Calculated properties

## SrSe(100) (Fm3̄m)/YInO₃(101̄0) (P6₃cm) stack
r2SCAN+rVV10 with HSE06 band edges results
barrier height for holes going from SrSe to YInO₃: 1.68 eV
barrier height for electrons going from YInO₃ to SrSe: 1.05 eV

## FeP₂(010) (Pnnm)/GaAs(110) (F4̄3m) stack, fit 2
r2SCAN+rVV10 with HSE06 band edges results
barrier height for holes going from FeP₂ to GaAs: -1.06 eV
barrier height for electrons going from GaAs to FeP₂: -0.752 eV

## HfO₂(010) (Pbca)/Rb₂TeCl₆(100) (Fm3̄m) stack
r2SCAN+rVV10 with HSE06 band edges results
barrier height for holes going from HfO₂ to Rb₂TeCl₆: -0.270 eV
barrier height for electrons going from Rb₂TeCl₆ to HfO₂: 2.66 eV

## La₄O₄Se₃(100) (Amm2)/CaSe(100) (Fm3̄m) stack
r2SCAN+rVV10 with HSE06 band edges results
barrier height for holes going from La₄O₄Se₃ to CaSe: -0.254 eV
barrier height for electrons going from CaSe to La₄O₄Se₃: -0.872 eV

## I41/a NbO2(101) on P63mc CdSe(11-20)
r2SCAN+rVV10 with HSE06 band edges results
barrier height for holes going from NbO₂ to CdSe: 1.04 eV
barrier height for electrons going from CdSe to NbO₂: 1.10 eV

## LaAlO₃(101̄1) (R3̄c)/TiO₂(101) (P4₂/mnm) stack, fit 2
r2SCAN+rVV10 with HSE06 band edges results
barrier height for holes going from LaAlO₃ to TiO₂: -0.832 eV
barrier height for electrons going from TiO₂ to LaAlO₃: 1.04 eV

## TiS₂(0001) (P3̄m1)/CdSe(0001)A (P6₃mc) stack
r2SCAN+rVV10 with HSE06 band edges results
barrier height for holes going from TiS₂ to CdSe: -0.0303 eV
barrier height for electrons going from CdSe to TiS₂: -0.873 eV

## Ba₂ZnAs₂(010) (Ibam)/CdS(101̄0) (P6₃mc) stack, fit 2
r2SCAN+rVV10 with HSE06 band edges results
barrier height for holes going from Ba₂ZnAs₂ to CdS: 1.33 eV
barrier height for electrons going from CdS to Ba₂ZnAs₂: 0.259 eV

## F-43m ZnTe(110) on I-42d CuInS2(101)
r2SCAN+rVV10 with HSE06 band edges results
barrier height for holes going from ZnTe to CuInS₂: 0.262 eV
barrier height for electrons going from CuInS₂ to ZnTe: 1.11 eV

## Mg₂Si(111) (Fm3̄m)/CaI₂(0001) (P3̄m1) stack
r2SCAN+rVV10 with HSE06 band edges results
barrier height for holes going from Mg₂Si to CaI₂: 3.76 eV
barrier height for electrons going from CaI₂ to Mg₂Si: 0.0153 eV

## GdAlO₃(001) (Pnma)/BaSnO₃(110) (Pm3̄m) stack, fit 2
r2SCAN+rVV10 with HSE06 band edges results
remark: 4f levels left out
barrier height for holes going from GdAlO₃ to BaSnO₃: -0.0634 eV
barrier height for electrons going from BaSnO₃ to GdAlO₃: 4.19 eV

## Pbca HfO2(010) on C2/c BiVO4(010)
r2SCAN+rVV10 with HSE06 band edges results
barrier height for holes going from HfO₂ to BiVO₄: -1.09 eV
barrier height for electrons going from BiVO₄ to HfO₂: 1.78 eV